Simulation summary

We ran optB88-vdW on SnWSe4 (tin tungsten selenide) (P2/m, monoclinic) (remark: doubtful: it includes the strain energy of another functional's geometry) and found that its energy of mixing from SnSe2 and WSe2 in the P-3m1 structure is 16.27 meV/atom.